First-principles data

We ran r2SCAN on a Zn atom occupying a Ga lattice site (Zn_Ga) (site 3 of 3) in Ga3AlAs4 (P21) (1 out of 12) and found that its calculated energy gap between occupied and unoccupied states is 0.000 eV.

We ran PBEsol on Au substituting for Zn in Hg3ZnS2Se2 (Cmm2) (1 in 4) and found that its calculated energy gap between occupied and unoccupied states is 0.000 eV.

When a Cu atom occupying a Cr lattice site (Cu_Cr) in BaCrS2 (P4/nmm) (1 out of 8) is calculated with r2SCAN, the calculated energy gap between occupied and unoccupied states is 0.000 eV.

We ran PBEsol on a Co atom occupying a Mg lattice site (Co_Mg) in ilmenite-type magnesium metagermanate (25% Co-doped) and found that its calculated energy gap between occupied and unoccupied states is 0.381 eV.

When a Cd atom occupying an In lattice site (Cd_In) (site 2 of 2) in In2B5N7 (Cm) (16.7% Cd-doped) is calculated with HSE06, the calculated energy gap between occupied and unoccupied states is 0.000 eV.

When Ga5AlPSb5 (P1) is calculated with LDA, the calculated energy gap between occupied and unoccupied states is 0.039 eV.

We ran r²SCAN+D3(BJ) on neutral antisite Sn on the Te sublattice (Sn_Te) in In2SnTe (I-42d) (32-atom simulation cell) and found that its calculated energy gap between occupied and unoccupied states is 0.000 eV.

When a Ge atom occupying a P lattice site (Ge_P) (site 3 of 3) in In5GaP3As3 (Pmm2) (1 out of 6) is calculated with PBEsol, the calculated energy gap between occupied and unoccupied states is 0.000 eV.

We ran N12 on a Sb atom occupying a Te lattice site (Sb_Te) (next to 1 Hg and 3 Zn) in HgZn3SeTe3 (P3m1) (1 out of 12) and found that its calculated energy gap between occupied and unoccupied states is 0.000 eV.

We ran PBE0 on a neutral F vacancy (Vac_F) (site 1 of 2) in KBaVF6 (P3m1) (27-atom simulation cell) and found that its calculated energy gap between occupied and unoccupied states is 0.873 eV, its total spin moment per cell is 7 Bohr magnetons and its largest local spin magnetic moment μ_spin is 2.264 Bohr magnetons.

When a neutral Pb vacancy (V_Pb) in UPb2TeO8 (P21/c) (24-atom simulation cell) is calculated with PBEsol+U, the calculated energy gap between occupied and unoccupied states is 0.896 eV.

When a neutral Sn vacancy (V_Sn) (site 2 of 2) in Si5GeSn4 (I-4m2) (30-atom simulation cell) is calculated with r²SCAN+rVV10 (remark: doubtful: a label or description may not fit the structure that was computed), the calculated energy gap between occupied and unoccupied states is 0.000 eV.